DFT results

HSE06 gives Zn3BeTe4 in P-43m a theoretical direct band gap of 2.73 eV.
HSE06 gives LiSnBr3 in R3c a theoretical direct band gap of 3.99 eV.
HSE06 predicts that HfZrS6 in Pm has a theoretical direct band gap of 2.02 eV.
HSE06 gives K2S3 in Cmc21 a theoretical direct band gap of 2.42 eV.
HSE06 predicts that RbHI2 in I4/mcm has a theoretical direct band gap of 4.79 eV.
r2SCAN+U predicts that FeF3 in Fd-3m has a theoretical direct band gap of 3.60 eV.
HSE06 predicts that Al2CS in P-3m1 has a theoretical direct band gap of 4.03 eV.
In the lab, Sr2SiO4 (orthorhombic, Pnma) shows a density of 4.5 g/cm³ (298 K). HSE06 gives monoclinic Sr2SiO4 a theoretical direct band gap of 6.35 eV, a theoretical fundamental gap including spin–orbit effects of 6.31 eV, a crystallographic density Dx of 4.51 g/cc and a ΔE vs. competing phases of -51 meV/atom.